Within DFT-r2SCAN, BiAlCdTe in R3m is found to have a D_calc of 5.90 g/cm^3, an energy above the convex hull of competing phases of 2 meV/atom and a cohesive energy of 2.59 eV/atom.

A (20-21)-oriented surface of TaGeH in P-6m2 was studied in DFT-r2SCAN, where its surface energy γ equals 2.0 J/m^2.

Within DFT-r2SCAN, SnLiTe2 in C2/c is found to have a cell volume per atom of 28 Å^3/atom.

ZnBa2Sb2 in Ibam was studied in DFT-r2SCAN, where its D_calc equals 5.36 g/cm^3, its energy above the convex hull of competing phases equals -64 meV/atom and its cohesive energy equals 3.21 eV/atom.